Computed values

Formula	Case	Theory	Remark	d(Mo–O) of the reacting pair at the TS [Å]	d(Mo–C) of the reacting pair at the TS [Å]
amorphous SiO2 surface bearing 4.1 OH groups per nm²	reaction Mo(CO)6 → Mo(CO)5* + CO at a full inhibitor layer of (dimethylamino)trimethylsilane (bound by SiMe3(NMe2) + H* → SiC3H9* + C2H7N; 2.8 per nm²), less one molecule per cell,, 1.45 nm² supercell	r2SCAN+rVV10	one patch of a glass that a learned potential made; the slab has a lower form	3.05	3.15